Q: What does r2SCAN+rVV10 give for the In_Y[0] defect (site 4 of 4) in ordered Y2In0.5Al0.5N3 in No. 156 (36-atom cell, chemical potentials of the pure elements) (remark: doubtful: it includes the strain energy of another functional's geometry)?
A: The defect formation energy is 3.90 eV.